First-principles data

When a regular O atom near the interface of amorphous HfO2 on amorphous InGaZnO4 (1.8 Å into the amorphous HfO2 from interface 1, total charge +1, reaction: O-H → H on another O, sought towards the channel's middle) is calculated with r2SCAN + harmonic transition-state theory (remark: one path at one site in one model; only H's modes are counted; no tunnelling; not checked against measurements), the kH/kD for the forward reaction at 125 °C is 3.7, the kH/kD for the forward reaction at 400 °C is 2.3, the kH/kD for the reverse reaction at 125 °C is 3.9 and the kH/kD for the reverse reaction at 400 °C is 2.4.

We ran r2SCAN + harmonic transition-state theory on an undercoordinated Si atom with three O neighbours near the interface in model 3 of SiO2 on Si(001) (3.6 Å into the amorphous SiO2 from interface 2, total charge 0, reaction: Si-H + HF → Si-F + H2) (remark: one path at one site in one model; more than one step, with one saddle converged; only H's modes are counted; no tunnelling; not checked against measurements) and found that its kH/kD for the forward reaction at 125 °C is 3.5, its kH/kD for the forward reaction at 400 °C is 2.3, its kH/kD for the reverse reaction at 125 °C is 1.6 and its kH/kD for the reverse reaction at 400 °C is 1.8.

We ran r2SCAN + harmonic transition-state theory on V_O near the a-Al2O3/a-InGa3Zn2O8 interface (1.7 Å into the amorphous InGa3Zn2O8 from interface 2, total charge 0, reaction: the O vacancy + H2 → 2 H on its cations) (remark: one path at one site in one model; more than one step, with one saddle converged; only H's modes are counted; no tunnelling; not checked against measurements) and found that its kH/kD for the forward reaction at 125 °C is 3.7, its kH/kD for the forward reaction at 400 °C is 2.6, its kH/kD for the reverse reaction at 125 °C is 2.5 and its kH/kD for the reverse reaction at 400 °C is 1.8.

We ran r2SCAN + harmonic transition-state theory on a regular Si-O bond near the interface of SiO2 on the polar faces of 4H-SiC (0.1 Å into the amorphous SiO2 from interface 1, the Si face, (0001), of 4H-SiC against SiO2, total charge 0, reaction: Si-O + H2O → Si-OH + H-O) (remark: one path at one site in one model; the bonds that change differ from those named; more than one step, with one saddle converged; only H's modes are counted, with one too many at the saddle; no tunnelling; not checked against measurements) and found that its kH/kD for the forward reaction at 125 °C is 0.8, its kH/kD for the forward reaction at 400 °C is 0.9, its kH/kD for the reverse reaction at 125 °C is 0.9 and its kH/kD for the reverse reaction at 400 °C is 1.0.